Ga dangling bond (backed by three N) with Si in place of the Ga near the interface of SiO2 on GaN(1-100), depth in GaN = 0.6 Å, relative to interface 1 by HSE06 (remark: one site in one model; this method missed its lab check) -> E(+2/+1) − EV, with EV of GaN 1.55 eV, E(+1/0) − EV, with EV of GaN 2.77 eV
N-vacancy–2H complex near the interface of an Al2O3 overlayer on GaN(0001), in the GaN, 1.5 Å away from interface 1 with Al2O3, gallium face (0001) by TASK (remark: one site in one model; the same calculation in HSE06 missed its lab check) -> E(+1/-1) − EV, with EV of GaN 2.44 eV
nitrogen vacancy near the interface of (0001)-oriented GaN with Al2SiO5, GaN (000-1) N-face against Al2SiO5, interface 2, 6.1 Å into GaN, site bonded to 4 Ga by TASK (remark: one site in one model; the same calculation in HSE06 missed its lab check) -> E(+1/-1) − EV, with EV of GaN 2.84 eV
a Ga dangling bond (backed by three N) with added S near the interface of Si3N4 on the polar faces of GaN, 0.6 Å into the GaN from interface 1, the Ga face, (0001), of GaN against Si3N4 by r2SCAN (remark: one site in one model; a lower structure may be missing; the passivant also bonds to other atoms; its rebonding leaves an atom further out short of a bond; the same calculation in HSE06 missed its lab check) -> E(+1/-1) − EV, with EV of GaN 1.20 eV